Computed values

Task: estimate the WC result for ZrTiSi in I4/mmm (+2.4% biaxial strain in the (001) plane).
Answer: density of states within about 0.2 eV of the Fermi level 1.110 states/eV per atom